HISS run on Ti5Ru4Zn in P4/mmm, neutral zinc on the titanium site (Zn_Ti) (site 3 of 3), 40-atom cell finished: density of states within about 0.4 eV of the Fermi level = 0.225 states/eV per atom
rev-vdW-DF2 run on CuAl4 in I4/mmm finished: density of states within about 0.4 eV of the Fermi level = 0.337 states/eV per atom
HSE06 run on Co2Si in Pnma finished: density of states within about 0.4 eV of the Fermi level = 0.322 states/eV per atom, spin polarisation near the Fermi level = -27.00 %, largest spin moment on one atom = 1.406 μB
r²SCAN+SOC run on Zr5Si4 in P63/mcm, arsenic atom occupying a silicon lattice site (As_Si) (13-fold site), 1 in 16 finished: density of states within about 0.4 eV of the Fermi level = 0.442 states/eV per atom
vdW-DF-cx run on Zr2Sc16As6P9S3 in P1, far pair finished: density of states within about 0.4 eV of the Fermi level = 0.283 states/eV per atom
SOGGA run on Hf4ZrRh in P4/mmm finished: density of states within about 0.4 eV of the Fermi level = 1.096 states/eV per atom
LDA run on RuPd7 in Fm-3m finished: density of states within about 0.4 eV of the Fermi level = 1.597 states/eV per atom
r2SCAN run on Fe9O10 in P-1, neutral oxygen vacancy (V_O) (site 4 of 5), 38-atom cell (remark: not the ground state) finished: density of states within about 0.4 eV of the Fermi level = 0.268 states/eV per atom, spin polarisation near the Fermi level = -99.18 %, net spin moment of the cell = 74 μB, largest spin moment on one atom = 3.787 μB
r2SCAN run on Hf3W3C4Si2 in P3m1, neutral hafnium vacancy (V_Hf) (site 3 of 3), 48-atom cell (remark: doubtful: the cells may differ in a second way, such as a distortion that only some of them made, so their differences needn't come from the stated change) finished: density of states within about 0.4 eV of the Fermi level = 0.376 states/eV per atom
r²SCAN+SOC run on Ti3RhZn2 in P4mm, Hg substituting for Zn (next to 1 Rh, 9 Ti and 4 Zn), 1 in 8 finished: density of states within about 0.4 eV of the Fermi level = 0.697 states/eV per atom
rSCAN run on Mo6TlS8 in R-3, chlorine atom occupying a sulfur lattice site (Cl_S) (3-fold site), 1 in 16 finished: density of states within about 0.4 eV of the Fermi level = 0.548 states/eV per atom
PBEsol run on CaCu3O4 in Cmmm finished: density of states within about 0.4 eV of the Fermi level = 0.354 states/eV per atom, spin polarisation near the Fermi level = 3.14 %, largest spin moment on one atom = 0.150 μB
HSE06 run on Ta2NbW3 in C2/m finished: density of states within about 0.4 eV of the Fermi level = 0.626 states/eV per atom
PBEsol+D3(BJ) run on In3S4 in I41/amd, zinc atom occupying an indium lattice site (Zn_In) (6-fold site), 1 in 12 finished: density of states within about 0.4 eV of the Fermi level = 0.280 states/eV per atom
HSE06 run on NiAs-type AlP in P63/mmc finished: density of states within about 0.4 eV of the Fermi level = 0.124 states/eV per atom
HSE06 run on MgLaNi2As2 in C2/m, lead atom occupying a magnesium lattice site (Pb_Mg), 1 in 4 finished: density of states within about 0.4 eV of the Fermi level = 0.382 states/eV per atom
r2SCAN run on Ta3Nb4N7 in I4/mmm finished: density of states within about 0.4 eV of the Fermi level = 0.416 states/eV per atom
r2SCAN run on TaTiW2Mo2 in I4/mmm finished: density of states within about 0.4 eV of the Fermi level = 0.782 states/eV per atom, shear modulus (Hill average) = 73.95 GPa, Young's modulus (Hill average) = 201.7 GPa, energy of mixing from TaW3Mo2 and TaTi3Mo2 in the P4/mmm structure = -36.66 meV/atom, Poisson's ratio (Hill average) = 0.364, longitudinal speed of sound in a polycrystal = 5.032 km/s
r²SCAN-L run on PdAu4Al in Amm2, platinum atom occupying a palladium lattice site (Pt_Pd), 1 in 6 finished: density of states within about 0.4 eV of the Fermi level = 0.330 states/eV per atom
HSE06 run on MgLa2Pt3Sn4 in P-4m2, neutral magnesium on the tin site (Mg_Sn) (site 3 of 3), 30-atom cell finished: density of states within about 0.4 eV of the Fermi level = 0.363 states/eV per atom
MVS run on TaMo4S6Se4 in Cm, bismuth atom occupying a selenium lattice site (Bi_Se) (site 2 of 4), 1 in 8 finished: density of states within about 0.4 eV of the Fermi level = 0.293 states/eV per atom
HSE12s run on Li2ScMnS4 in P2/m, titanium atom occupying a scandium lattice site (Ti_Sc), 1 in 4 finished: density of states within about 0.4 eV of the Fermi level = 0.127 states/eV per atom, spin polarisation near the Fermi level = 99.64 %, net spin moment of the cell = 17 μB, largest spin moment on one atom = 4.351 μB
BEEF-vdW run on Pt6Cu5As in Immm finished: density of states within about 0.4 eV of the Fermi level = 0.452 states/eV per atom
LDA run on ζ′-Au5Sn finished: density of states within about 0.4 eV of the Fermi level = 0.279 states/eV per atom
HSE06 run on Ru5Pt7 in Cm, gold atom occupying a platinum lattice site (Au_Pt) (site 1 of 7), 1 in 21 finished: density of states within about 0.4 eV of the Fermi level = 0.702 states/eV per atom
r²SCAN+rVV10 run on A15 Fe in Pm-3n, neutral Fe vacancy (12-fold site), 32-atom cell finished: density of states within about 0.4 eV of the Fermi level = 0.637 states/eV per atom, spin polarisation near the Fermi level = -60.78 %, net spin moment of the cell = 84.61 μB, largest spin moment on one atom = 2.882 μB
HSE06 run on pyrite IrO2, palladium atom occupying an iridium lattice site (Pd_Ir), 1 in 16 finished: density of states within about 0.4 eV of the Fermi level = 0.484 states/eV per atom
r2SCAN run on La2MnIr3P4 in P-4m2, titanium atom occupying a manganese lattice site (Ti_Mn), 1 in 4 finished: density of states within about 0.4 eV of the Fermi level = 0.376 states/eV per atom, spin polarisation near the Fermi level = 7.62 %, net spin moment of the cell = 10.87 μB, largest spin moment on one atom = 3.750 μB
PBEsol run on Ca3In12Sn in P4/mmm, thallium atom occupying an indium lattice site (Tl_In) (site 1 of 5), 1 in 24 finished: density of states within about 0.4 eV of the Fermi level = 0.481 states/eV per atom
PBEsol run on Ba2ZrRuO6 in Fm-3m, neutral Ba vacancy, 30-atom cell finished: density of states within about 0.4 eV of the Fermi level = 0.292 states/eV per atom, spin polarisation near the Fermi level = 1.99 %, net spin moment of the cell = 7.75 μB, largest spin moment on one atom = 1.406 μB
AM05 run on MgCoNi2C in P4/mmm, neutral cobalt on the nickel site (Co_Ni), 30-atom cell finished: density of states within about 0.4 eV of the Fermi level = 0.671 states/eV per atom
PBEsol run on Zr6C3N2 in C2/m, neutral nitrogen vacancy (V_N), 33-atom cell finished: density of states within about 0.4 eV of the Fermi level = 0.309 states/eV per atom